Simulation summary

compound  symmetry  system  theory  remark  result
Al₃Sc (scandium trialuminide)  Pm3̄m, #221  substitutional Ag on the Sc site  r2SCAN meta-GGA  not checked against measurements  formation energy relative to that of Ag's most stable site (extreme Al-rich limit, where a native defect costs no energy) 0.25 eV; formation energy relative to that of Ag's most stable site (extreme Sc-rich limit, where a native defect costs no energy) 3.71 eV; formation energy relative to that of Ag's most stable site (chemical potentials midway between their two extremes) 1.98 eV
CoSi (cobalt monosilicide)  P2₁3, #198  substitutional Ag on the Co site  RPBE  not checked against measurements  formation energy relative to that of Ag's most stable site (extreme Co-rich limit, where a native defect costs no energy) 1.77 eV; formation energy relative to that of Ag's most stable site (extreme Si-rich limit, where a native defect costs no energy) 0.00 eV; formation energy relative to that of Ag's most stable site (chemical potentials midway between their two extremes) 0.05 eV
NiAl (nickel monoaluminide)  Pm3̄m, #221  substitutional Ag on the Al site  RPBE  not checked against measurements  formation energy relative to that of Ag's most stable site (extreme Ni-rich limit, where a native defect costs no energy) 0.00 eV; formation energy relative to that of Ag's most stable site (extreme Al-rich limit, where a native defect costs no energy) 0.79 eV; formation energy relative to that of Ag's most stable site (chemical potentials midway between their two extremes) 0.00 eV